Simulation summary

Within DFT (PBEsol), orthorhombic Sr6Ge3N4 [Ccce] is found to have a shear modulus of 20 GPa and a Young's modulus of 53 GPa.

monoclinic PbBiMnO4 [P2_1/c] (temperature: 300) was studied in Boltzmann equation in PET-OMat, on a structure that the potential relaxed and DFT didn't, where its share of the lattice thermal conductivity that is tunnelling between modes at 300 K by the Boltzmann equation in a learned potential equals 29.72 %, its share of the heat-carrying phonons' scattering that is by four-phonon collisions at 300 K by the Boltzmann equation in a learned potential equals 13.1 %, its free path beyond which half of the heat is carried at 300 K by the Boltzmann equation in a learned potential equals 13.1 nm, its lattice thermal conductivity along a at 300 K by the Boltzmann equation in a learned potential equals 1.00 W/(m K), its lattice thermal conductivity along b at 300 K by the Boltzmann equation in a learned potential equals 0.88 W/(m K) and its lattice thermal conductivity along c at 300 K by the Boltzmann equation in a learned potential equals 1.07 W/(m K).

Within r2SCAN meta-GGA, trigonal Ni2Be3Si [P-3m1] is found to have a volume of 9.3 Å³/atom.

Within HSE06 hybrid DFT, monoclinic CsLu(SeO3)Br2 [P2_1/c] is found to have an energy of formation of -1.97 eV/atom.